Computed values

Formula & Space group & Case & Functional & Remark & Result \\
\hline
MgTl$_2$MnF$_6$ & Fm-3m & substitutional chlorine on the fluorine site, 1 in 18 & HSE06 & - & computed widest gap in the density of states around E$_F$ 4.169 eV; computed E$_{gap}$ (HOMO-LUMO) 4.169 eV; total magnetization of the cell 15 Bohr magnetons; largest atomic spin magnetic moment 4.502 Bohr magnetons \\
In$_3$P$_2$As & C2 & - & r²SCAN+D3(BJ) & - & enthalpy of formation -0.4 eV/atom \\
Rb$_2$K$_2$OBr$_2$ (100) & I4/mmm & 10.3 Å film & PBEsol & - & E$_{vac}$ − E$_{VBM}$ 2.6 eV \\
U$_2$Ru$_2$Sn & P4/mbm & substitutional lead on the tin site, 1 in 6 & PET-OMat-S (machine-learned potential) & - & substitution energy 0.8 eV \\
V$_5$Se$_4$ & I4/m & - & r2SCAN & - & density of states within about 0.4 eV of the Fermi energy 0.712 states/eV per atom \\
ordered PbSe$_{0.5}$Te$_{0.5}$ & R3m & substitutional arsenic on the selenium site, 1 in 7 & r2SCAN & - & unit-cell parameter a 4.353 angstrom; c 24.06 angstrom; ⟨d⟩ from the doped site to its 6 NNs 3.095 angstrom; ΔV$_{atom}$/V$_{atom}$ -1.629 % \\
La$_6$SbBi$_5$ (010) & C2/m & 6.9 Å film & r2SCAN & - & mean NN distance 3.256 angstrom; film thickness measured between the outermost atomic centers 4.854 angstrom; shortest interatomic distance d$_{min}$ 3.183 angstrom \\
La$_2$SbTe$_3$ (100) & P4/nmm & 8.8 Å film & sX-LDA & - & CBM depth below vacuum 4.6 eV \\
In$_2$Al$_4$As$_5$Sb & P3m1 & substitutional tin on the aluminum site (site 2 of 4), 1 in 16 & TASK & doubtful: the moment doesn't fit the electron count, so bands are partly filled on this k-mesh & total magnetization of the cell 0.709 Bohr magnetons; largest atomic spin magnetic moment 0.132 Bohr magnetons \\
LaPtGe$_3$ (100) & P2/m & 12.7 Å film & HSE06 & - & density of states within about 0.2 eV of the Fermi energy 0.321 states/eV per atom \\
Ti3Se4 & C2/m & (010) surface, 6.9 Å film & r2SCAN & - & E$_{surf}$ 0.8 J m⁻² \\
CdSb$_2$ & P-3m1 & - & vdW-DF3-opt1 & doubtful & average Fermi velocity 7.852 10⁵ m/s \\
nickel carbide (Ni$_3$C) & P6$_3$22 & (11-20) surface plane, 11.3 Å film & HISS & - & work function Φ 4.7 eV \\
LaZr2NiN4 & Cmcm & Zn substituting for Ni, 1 in 4 & SOGGA & doubtful: it includes the strain energy of another functional's geometry & substitution energy 0.2 eV \\
CuGaSi2O6 & R3 & - & r2SCAN & - & enthalpy of formation -2.2 eV/atom \\
GaAlO$_3$ & Cm & neutral oxygen vacancy (site 1 of 9), 30-atom cell, from the pure elements & HSE06 & - & formation energy 5.0 eV \\
La$_2$Pd$_3$TiGe$_4$ & C222 & substitutional cadmium on the palladium site (5-fold site), 1 in 9 & HSE06 & - & substitution energy 1.7 eV \\
K$_2$NbCl$_2$Br$_4$ (110) & C2/m & 11.7 Å film & r2SCAN & - & E$_{surf}$ 0.1 J m⁻² \\
CaAu2GaAl & I-4m2 & (100) surface, 8.3 Å film & HSE06 & - & work function Φ 3.9 eV \\
Hf3TiPd2 & P4mm & (110) surface, 6.8 Å film & r²SCAN+SOC & - & density of states within about 0.2 eV of the Fermi energy 0.940 states/eV per atom \\
CsReF6 & R-3 & (11-20) surface, 8.0 Å film & HISS & - & largest atomic spin magnetic moment 1.153 Bohr magnetons \\
TiRuRhIn & F-43m & neutral indium antisite on the titanium site, 32-atom cell & r2SCAN & - & density of states within about 0.4 eV of the Fermi energy 0.195 states/eV per atom \\
ordered Ba$_{0.5}$Sr$_{0.5}$Ni$_2$Zn$_3$ & Amm2 & - & SevenNet-l3i5 (machine-learned potential) & - & volume 18 Å³/atom \\
Ti$_6$N$_2$O (10-10) & P-31m & 8.9 Å film & PBEsol+DMFT & - & largest paramagnetic-state d-shell local moment at long times 0.277 Bohr magnetons; largest unscreened (instantaneous) d-shell local moment 1.601 Bohr magnetons; mass enhancement factor 1.269 \\